Within BLYP, W_Ta (site 3 of 3) in C₃HfTa₃ (R3m, no. 160) (1-in-12 replacement) (remark: doubtful: it includes the strain energy of another functional's geometry) is found to have a ΔE_sub of 0.62 eV.
Te substituting for Se (3-fold site) in laitakarite (Bi4Se3) (R-3m) (1 in 12) was studied in PET-MAD-S 1.6+D3(BJ) (machine-learned potential), where its ΔE_sub equals 0.21 eV.
Zn_Mo in IrMo₃ (Pm-3n, no. 223) (1-in-24 replacement) was studied in r2SCAN meta-GGA, where its ΔE_sub equals 0.28 eV.
Within HSE06 hybrid DFT, Fe_Ir in D019 Ir₃W (P6₃/mmc, no. 194) (1-in-18 replacement) is found to have a ΔE_sub of 0.44 eV.
Within r2SCAN+D3(BJ), In_Pd (next to 4 Ag and 8 Pd) in AgPd₄ (C2/m, no. 12) (1-in-28 replacement) (remark: doubtful: it includes the strain energy of another functional's geometry) is found to have a ΔE_sub of -1.92 eV.
Fe_Rh in CrIr₂Rh (Ama2, no. 40) (1-in-8 replacement) was studied in r2SCAN meta-GGA, where its ΔE_sub equals 0.53 eV.
Within r2SCAN meta-GGA, Ti_V (site 1 of 2) in N₅NbTa₂V₂ (P3m1, no. 156) (1-in-8 replacement) is found to have a ΔE_sub of -0.78 eV.
Within HSE06+D3(BJ), Pb_Bi (site 1 of 4) in BiBr (P-1, no. 2) (1-in-16 replacement) (remark: doubtful: it includes the strain energy of another functional's geometry) is found to have a ΔE_sub of 0.00 eV.
Within GGA-PBEsol, Cu_Cd in CdHg₂MgSe₄ (I-42m, no. 121) (1-in-4 replacement) is found to have a ΔE_sub of 1.40 eV.
Within GGA-PBEsol, Bi_Se (3-fold site) in Ga₂Se₃ (I4₁md, no. 109) (1-in-24 replacement) is found to have a ΔE_sub of 1.98 eV.
Zn_As in As₂MnY₆ (P31m, no. 157) (1-in-6 replacement) was studied in GGA-PBEsol, where its ΔE_sub equals 2.48 eV.
Be_As in As₂Ge₂Te₅ (P-3m1, no. 164) (1-in-8 replacement) was studied in HSE06 hybrid DFT (remark: doubtful: it includes the strain energy of another functional's geometry), where its ΔE_sub equals -0.22 eV.